Calculations on an O atom (bonded to 2 In and 2 Ga; 3.95 Å from the defect) at interstitial H (charge +1; as a hydroxyl; nearest metals Ga at 2.5 Å, Ga at 2.5 Å, In at 2.7 Å, In at 2.7 Å and In at 3.0 Å) in a-InGaZnO4 model prepared by cooling at 3 K/ps with r2SCAN (remark: such values missed their lab check; a learned potential made the glass) yield a ¹⁷O QCC (C_Q) of 3.95 MHz and a quadrupole asymmetry parameter η of 0.84.